Calculated properties

formula  case  functional  remark  result
interstitial H in amorphous In-Ga-O with an In/Ga atomic ratio of 1/2  180-atom supercell, sample 8, E_F at the CBM, referenced to ½H₂  HSE06 (relaxed in HSE06)  a learned potential made the glass; not checked against measurements  defect formation energy at the lowest-energy site, q = +1 -1.02 eV; defect formation energy at the lowest-energy site (q = -1, only the hydride counted for q = -1) 0.73 eV
O vacancy in a-InGaZnO₄ (quench rate 270 K/ps)  168-atom supercell, sample 5, E_F at the CBM, referenced to ½O₂  DD-PBE0  a learned potential made the glass; not checked against measurements; corrected for the glass's own relaxation  defect formation energy at the lowest-energy site, q = +2 3.38 eV